| Compound | Symmetry | Case | Method | Valence band maximum below the vacuum level [eV] |
|---|---|---|---|---|
| Fe2GeO5 | Pnnm | (010) surface | r²SCAN | 6.94 |